Simulation summary

chalcopyrite GaLiTe2 was studied in r2SCAN+rVV10, where its density equals 4.67 g/cm^3 and its cohesive energy equals 3.13 eV/atom.